{"compound": "w-GaN:Y with Y at 33.3% of cation sites", "system": "(0001) film at -2% biaxial strain, one quasi-random Ga32Y16N48 cell, single domain", "method": "DFT-PBEsol", "remark": "the same calculation in r2SCAN+rVV10 missed its lab check", "effective piezoelectric coefficient d33,f of a clamped film along the film normal [pm/V]": 5.65}